Simulation summary

r2SCAN run on Ba8PtSi2O14 (C2/m) finished: spontaneous polarisation = 0.0 μC/cm²
r²SCAN+rVV10 run on Ga7AlSb8 (F-43m) finished: mean linear thermal expansion (1000 K) = 6.8 ppm/K, mean linear thermal expansion (1300 K) = 6.9 ppm/K
r2SCAN run on Mg2ZnF6 (Pnnm) finished: rms displacement at 298 K (F, a) = 0.103 Å, rms displacement at 298 K (F, b) = 0.090 Å, rms displacement at 298 K (F, c) = 0.096 Å
r2SCAN run on Sr2OsH6 (Fm-3m) finished: strongest infrared line = 1613 cm-1, strongest infrared line's intensity = 4605 km/mol, total infrared intensity = 5216 km/mol, highest polar longitudinal frequency = 1667 cm-1
r²SCAN+rVV10 run on InSe (Pnnm), at 300 K finished: lattice thermal conductivity (a) = 2.5 W/(m K), lattice thermal conductivity (b) = 4.3 W/(m K), lattice thermal conductivity (c) = 5.0 W/(m K) [lab value: InSe (γ, R3m): thermal conductivity 8.5 W/(m K) (in the basal plane), thermal conductivity 0.76 W/(m K) (along c)]
HSE06 run on KGaH4 (potassium gallium hydride) (Pnma) finished: electronic permittivity = 2.68, refractive index = 1.64, birefringence = 0.009, reflectance below the gap = 0.058, electronic polarisability = 7.61 Å³ per formula unit
r²SCAN + SOC run on Bi2(SO4)3 (bismuth sulfate) (R-3), free holes (remark: The holes are so heavy that they may hop rather than move in bands, which the calculation assumes) finished: Seebeck coefficient at 600 K (doping 1e+18 per cm³) = 816 μV/K, Seebeck coefficient at 600 K (doping 1e+19 per cm³) = 618 μV/K, Seebeck coefficient at 600 K (doping 1e+20 per cm³) = 419 μV/K, Seebeck coefficient at 600 K (doping 1e+21 per cm³) = 217 μV/K
r2SCAN run on YAlIrO6 (P-31c) finished: rms displacement along one axis at 298 K (Y) = 0.071 Å, rms displacement along one axis at 298 K (Al) = 0.066 Å, rms displacement along one axis at 298 K (Ir) = 0.055 Å, rms displacement along one axis at 298 K (O) = 0.076 Å
r²SCAN + SOC run on RbAuBr3 (C2/m), negative charge carriers (e⁻) (remark: The undoped crystal's own electrons and holes change the coefficient by 10 μV/K or more up to 10¹⁹ per cm³ at 600 K and up to 10¹⁹ at 900 K, and the second set's often at heavier doping and lower temperature too. Those values hang on the gap, and on giving electrons and holes the same relaxation time. r2SCAN usually makes a gap too narrow. HSE06 gives these bands a gap of 0.76 eV) finished: Seebeck coefficient at 300 K (doping 1e+18 per cm³) = -446 μV/K, Seebeck coefficient at 300 K (doping 1e+19 per cm³) = -248 μV/K, Seebeck coefficient at 300 K (doping 1e+20 per cm³) = -69 μV/K, Seebeck coefficient at 300 K (doping 1e+21 per cm³) = -21 μV/K
r²SCAN + SOC run on LaBi5O9 (Cm), free holes finished: Seebeck coefficient at 600 K (doping 1e+18 per cm³) = 723 μV/K, Seebeck coefficient at 600 K (doping 1e+19 per cm³) = 525 μV/K, Seebeck coefficient at 600 K (doping 1e+20 per cm³) = 325 μV/K, Seebeck coefficient at 600 K (doping 1e+21 per cm³) = 111 μV/K
r²SCAN + SOC run on CdSnAsP (I212121), negative charge carriers (e⁻) (remark: The undoped crystal's own electrons and holes change the coefficient by 10 μV/K or more up to 10¹⁸ per cm³ at 900 K, and the second set's often at heavier doping and lower temperature too. Those values hang on the gap, and on giving electrons and holes the same relaxation time. r2SCAN usually makes a gap too narrow. HSE06 gives these bands a gap of 0.75 eV) finished: Seebeck coefficient at 300 K (doping 1e+18 per cm³) = -120 μV/K, Seebeck coefficient at 300 K (doping 1e+19 per cm³) = -40 μV/K
r2SCAN run on SrCa3Si2 (Pmc21) finished: vibrational free energy (50 K) = 29 meV/atom, vibrational free energy (100 K) = 26 meV/atom, vibrational free energy (200 K) = 6 meV/atom, vibrational free energy (298 K) = -24 meV/atom, vibrational free energy (600 K) = -161 meV/atom, vibrational free energy (1000 K) = -401 meV/atom